We ran PBE+D3(BJ) on TiSnS4 in P3m1 (-1.5% uniaxial strain along [11-20]) and found that its a is 3.525 Å, its unit cell dimension c is 11.52 Å, its density is 3.987 g cm⁻³, its average nearest-neighbor distance is 2.486 Å, its shortest Sn–X distance (X in the first shell) is 2.535 Å and its longest Sn bond length in the first coordination shell is 2.550 Å.
We ran PBEsol on Ni3Au3Sn2 in R3m, no. 160 (20 GPa) and found that its a is 4.280 Å, its unit cell dimension c is 21.29 Å, its density is 14.82 g cm⁻³, its average nearest-neighbor distance is 2.561 Å and its Au-site bond length averaged over the 8 nearest neighbours is 2.654 Å.
We ran PBE+U on Ni3VAsO8 in C2/m and found that its a is 11.47 Å, its unit-cell parameter b is 6.011 Å, its unit cell dimension c is 8.314 Å and its lattice parameter β (conventional cell) is 90.10 degrees.
We ran PBE+D3(BJ) on CdSnO2 in P2_1/m, no. 11 and found that its a is 5.092 Å, its unit-cell parameter b is 3.518 Å, its unit cell dimension c is 7.798 Å, its density is 6.353 g cm⁻³, its average nearest-neighbor distance is 2.137 Å and its lattice parameter β (conventional cell) is 100.0 degrees.